TlTaO3 in No. 221 by HSE06 hybrid DFT -> calculated band gap 1.47 eV